{"compound": "RbTe", "space_group": "Pbam", "method": "SG4", "remark": "without LO-TO splitting", "highest zone-center phonon [cm-1]": 159}